[MACE-MPA-0 (machine-learned potential)] Hf₃N₆V₂Zr [P6̄m2]: formation energy from the elements = -1.45 eV atom⁻¹
[optB88-vdW] S₅SeSn₂W [P3m1]: formation energy from the elements = -0.47 eV atom⁻¹
[PBEsol] GeHInSr [P3m1]: formation energy from the elements = -0.43 eV atom⁻¹
[rSCAN] Co₃Pt [Pm3̄m]: formation energy from the elements = -0.10 eV atom⁻¹
[r2SCAN-L] Sr2Y2AgAuSe6 [Amm2]: formation energy from the elements = -1.62 eV atom⁻¹
[AM05] BaGa₃Mg [I4̄m2]: formation energy from the elements = -0.40 eV atom⁻¹
[LDA] PdSe₅ [P2/m]: formation energy from the elements = -0.17 eV atom⁻¹
[AM05] A15 GeV₃ [Pm3̄n]: formation energy from the elements = -0.39 eV atom⁻¹ [experiment: formation enthalpy -141.2 kJ/mol (cubic, 298 K)]